Computed values

crystal, space group, case, functional, remark, result
MgO, Fm-3m, "B on Mg's site next to Ti on Mg's site, charge -1, spin 1, about Cs symmetry, nucleus: O with 4 Mg at 1.89 to 2.09 Å and 1 Ti at 2.08 Å, 2.08 Å from the atom with the most spin", r2SCAN on HSE06 geometries, in a test radical the isotropic part was over 25% off the all-electron value, ¹⁷O isotropic hyperfine coupling constant 9.86 MHz; ¹⁷O anisotropic hfi parameter (A∥ − a)/2 1.23 MHz
a-InGaO (In:Ga = 1:5), -, "14 non-hydroxyl O atoms (those within 4 Å of the defect) at interstitial H (charge +1; as a hydroxyl; nearest metals Ga at 2.3 Å, Ga at 2.5 Å, In at 2.5 Å, Ga at 2.6 Å and Ga at 3.0 Å)", r²SCAN, "not checked against measurements; a learned potential made the glass; without the cell's charged background, about 0.2 eV higher per unit of positive charge", average defect-induced change in the initial-state O 1s binding energy of the same atoms 0.04 eV
rutile GeO2, P42/mnm, "Ni on Ge's site, net spin 0 μB at charge 0 and 1 μB at charge -1", DD-r2SCAN, such values missed their lab check, FWHM at 0 K of the luminescence from electron capture by a centre of charge 0 0.66 eV
InGaZnO₄:Nb (R3m) at a doping concentration of 7.7×10²⁰ cm⁻³ (6.25% of In replaced), -, "layered crystal, Ga and Zn never sharing a layer, neutral dopant supercell, cell not relaxed after doping (undoped r2SCAN lattice), 3m site, no spin-orbit", r²SCAN, "not checked against measurements; another form is close in energy, and other methods may prefer it; its carriers are neither clearly free nor bound", "mean energy of the lowest Nb d resonance in the minority spin channel of the conduction band relative to the VBM 3.58 eV; bottom of the lowest-lying minority-spin niobium d band in the conduction band above the valence-band edge 3.52 eV; top of the lowest minority-spin Nb d level in the conduction band above the valence band edge 3.65 eV; occupancy of the lowest Nb d level in the conduction band, minority spin 0.0 %; fraction on Nb of the lowest Nb d level in the minority-spin conduction band 68 %"
the gas-phase dissociation WOCl4(py) → WOCl3(py) + Cl, -, py: pyridine, B2GP-PLYP-D3(BJ)//ωB97X-D3(BJ), not checked against measurements, bond dissociation energy (BDE) at 0 K 2.58 eV
Si₃H₈* dissociation into SiH₃SiH₂SiH₂* and H* on Si-terminated NiSi₂(111) with 15.6 preadsorbed Ni atoms per nm², -, surface cell area 1.15 nm², harmonic transition-state theory on optB88-vdW//rev-vdW-DF2, the same calculation in rev-vdW-DF2 missed its lab check on clean surfaces' barriers, common logarithm of the reaction probability per molecule striking the surface from the gas at 300 °C 0.0
hexagonal La₂O₃, -, "silicon atom occupying a lanthanum lattice site, charge 0, spin 1/2, about Cs symmetry, nucleus: La with 7 O at 2.35 to 2.74 Å, 8.64 Å from the atom with the most spin", r2SCAN on HSE06 geometries, this charge is never the stable one; probably depends on the cell's size, local spin population from Voronoi analysis 0.004 electrons
the aqueous cleavage of the In-N bond of In(OH)2(H2O)-NHIn(OH)2(H2O) (a cluster model of InN) by F⁻, -, "3 further explicit waters, etchant at 1 mol/L, a path on which the metal first binds the new group", ωB97M-V/C-PCM//B3LYP-D4, "this method missed its lab check; includes the metal's uptake of water; the metal may hold too few waters; forms with a further bridge, which can be much lower, were left out", "G_rel of the reactant complex (RC) at 25 °C, with the infinitely separated reactants set to zero -49.8 kJ/mol; ΔG of TS1 for In-F bond formation at 25 °C with respect to the separate reactants -17.9 kJ/mol; G(TS2) − G(separated reactants) for the In–N bond-breaking step at 25 °C -5.2 kJ/mol; ΔG(separated reactants → product complex) at 25 °C -75.2 kJ/mol"
Au, "Fm3̄m, #225", "self-supporting film (orientation (111), thickness 1.19 nm), slab of 5 atomic layers, ordered Cl adlayer (6.8 atoms/nm²) on the top surface, 300 K, transport along [12̄1]", r²SCAN, not checked against measurements; the adsorbed atoms are so close that they probably repel and overlap, ballistic conductance per unit width at E − E_F = -0.2 eV 11.0 G₀/nm; ballistic conductance per unit width at E − E_F = -0.1 eV 11.4 G₀/nm; ballistic conductance per unit width at E − E_F = +0.1 eV 11.2 G₀/nm; ballistic conductance per unit width at E − E_F = +0.2 eV 10.8 G₀/nm
Si dangling bond (backed by two Si and one Ge) with added F near the interface of SiO2 on Si0.5Ge0.5(001) strained to Si, -, "0.8 Å deep in Si₀.₅Ge₀.₅, measured from interface 2", r²SCAN, "one site in one model; the site was built around H, so may be tight; a lower structure may be missing; not checked against measurements", "binding energy E_b referenced to an isolated F atom, positive for a bound state, with the defect charge unchanged at 0 5.67 eV; energy cost of removing the bound F as a free atom with the Fermi energy at the valence band edge E_v of Si₀.₅Ge₀.₅ 5.67 eV; binding energy relative to an isolated F atom with the Fermi level at midgap of Si₀.₅Ge₀.₅ (positive = bound) 5.66 eV; BE w.r.t. free F atom (positive = bound, E_F at Si₀.₅Ge₀.₅ CB edge) 5.45 eV"
second reaction intermediate (IM2) in the aqueous-phase Al–N scission of the AlN model cluster AlCl₂(H₂O)-NH₂ by H₃PO₄, -, "3 further explicit waters, etchant at 1 mol/L, a path on which the metal first binds the new group; at this point: with the bond whole and a new group other than water on the metal", ωB97M-V/SMD//B3LYP-D4, -, Al–N(leaving group) Wiberg bond index 0.35; IAO charge on the central Al atom 1.22 e; partial charge on the leaving nitrogen from intrinsic atomic orbital analysis -0.81 e
Si–N bond cleavage in Si(CH₃)(OH)₂-NHSiH₃ (SiCN cluster model) by HF₂⁻ and NH₄⁺ in aqueous solution, -, "3 additional explicit water molecules, 1 M preassociated etchant, associative pathway", ωB97M-V/C-PCM//B3LYP-D4, "this method missed its lab check; in ωB97M-V/SMD it lies below a neighboring minimum, so is no barrier from that side", ΔG‡ for Si-N bond cleavage via TS3 measured from the separated reactants at 25 °C 13.8 kJ/mol
the aqueous cleavage of the Ga-O bond of Ga(OH)2(H2O)-OGa(OH)2(H2O) (a cluster model of Ga2O3) by HF2⁻ with NH4⁺, -, "3 further explicit waters, etchant at 1 mol/L, its parts already together, a path on which the metal first binds the new group", r2SCAN-D4/SMD//B3LYP-D4, "this method missed its lab check; includes the metal's uptake of water; the metal may hold too few waters; forms with a further bridge, which can be much lower, were left out", "ΔG of TS1 for Ga-F bond formation at 25 °C with respect to the separate reactants -18.8 kJ/mol; relative Gibbs energy of intermediate 1 (bond intact, new group other than H2O on the metal center, 25 °C, separated reactants = 0) -43.4 kJ/mol; ΔG(TS2, Ga–F formation + H transfer) vs. separated reactants at 25 °C -27.7 kJ/mol"
monoclinic ZrO2, P21/c, "Nb on Zr's site next to a vacancy of Zr, in its lowest form at each charge", r²SCAN, not checked against measurements, "relaxation volume at charge -3, Fermi level at the top of the valence band 4.0 Å3; relaxation volume ΔV_rel of the -3 charge state, Fermi energy at the conduction band edge 3.7 Å3; change in formation energy per unit tensile biaxial strain in the (001) plane for charge state -3 with the Fermi level at the valence band maximum -155 meV/%; ∂E_form/∂ε for [100] uniaxial loading with free lateral relaxation, tensile strain positive, charge -3, Fermi energy at the VBM -135 meV/%"
RhCl(CO)₂(ads) → Rh(CO)₂(ads) + Cl(ads) on Rh(111) at a Zn precoverage of 15.9 nm⁻², -, surface cell area 1.01 nm², r2SCAN+rVV10//rev-vdW-DF2, the same calculation in rev-vdW-DF2 missed its lab check on clean surfaces' barriers; the slab's lower magnetic state isn't used, "apparent activation barrier, referenced to the gas-phase reactant -2.52 eV; difference in gas-referenced transition-state energy between the covered and clean surfaces (covered − clean) 1.36 eV"
β-Si₃N₄(0001) surface terminated with 6.0 NH₂ and 6.0 NH per nm², -, "band of the Hf-N stretch of N bonded to two C and Hf (mixed with the skeletal bend at N bonded to two C and Hf; one mode per cell) at the reacting site after the step N-Hf(NH2)(NMe2)2* + NH3 → N-Hf(NH2)2(NMe2)* + HNMe2 (earlier: Hf(NMe2)4 binds at N-H and loses NMe2 as HNMe2, then NH3 replaces the grafted group's NMe2 with NH2, releasing HNMe2), cell area 1.5 nm²", GGA-PBEsol, "such values missed their lab check in r2SCAN+rVV10; another conformer than in r2SCAN+rVV10; the product may have lower forms; less sure, as it couples to atoms that were held", harmonic wavenumber 512 cm⁻¹